Simulation summary

compound	system	method	remark	result
F at the Cu(111)/TiN(111) coincidence interface with N-terminated TiN	A = 0.66 nm² per solute, coincidence lattice of 4:3 surface meshes, azimuthal rotation 30°, TiN strained by -2.4% and -2.4%	PBEsol	not checked against measurements; an idealized interface, with no sites tried inside the TiN	segregation energy at the preferred site with respect to the substitutional position in bulk Cu (negative = exothermic) -0.73 eV
magnesium in fcc copper at the (111)/(1̄1̄5)[11̄0] asymmetric tilt boundary (Σ = 9)	X_Cu substitutional at the GB, distance to GB plane 3.4 Å, one X atom per 1.00 nm²	r2SCAN	this method missed its lab check	segregation energy relative to a substitutional site in bulk Cu (negative = favorable segregation) -0.20 eV
Mo at the coincidence interface of Cu(111) with β-Si3N4(0001)	most stable interstitial site, one solute atom per 0.50 nm², matched at 9:1 surface cells, rotated by 0°, Si3N4 strained by -0.3% and -0.3%	r2SCAN	not checked against measurements; an idealized interface, with no sites tried inside the Si3N4	segregation energy relative to a substitutional site in bulk Cu (negative = favorable segregation) 0.50 eV
indium at the coincidence-lattice interface of copper (111) with the nitrogen-terminated (0001) face of WC-type TaN	solute at an Cu site, 2.9 Å from the interface plane, 0.66 nm² of interface per solute atom, matching 4:3 surface unit cells, rotated 30°, TaN at -0.6% and -0.6% strain	r2SCAN	not checked against measurements; an idealized interface, with no sites tried inside the TaN	segregation energy relative to a substitutional site in bulk Cu (negative = favorable segregation) 0.07 eV
Co at the Cu(111)/Ti(0001) coincidence interface	solute coverage 1 atom per 0.66 nm², 4:3 coincidence cell, 30° rotation, Ti strained -0.6% and -0.6%	RPBE	not checked against measurements; an idealized interface, with no sites tried inside the Ti	segregation energy at the preferred site with respect to the substitutional position in bulk Cu (negative = exothermic) -0.47 eV
Ti at the Cu/SiO₂ coincidence phase boundary, (111) plane of Cu against the O-terminated (0001) plane of α-quartz SiO₂	substituting for Cu on the interface plane, one solute atom per 0.66 nm², matched at 4:1 surface cells, rotated by 0°, SiO2 strained by 2.8% and 2.8%	r2SCAN	not checked against measurements; an idealized interface, with no sites tried inside the SiO2; the solute relaxes over 1 Å off that site	segregation energy relative to a substitutional site in bulk Cu (negative = favorable segregation) -1.92 eV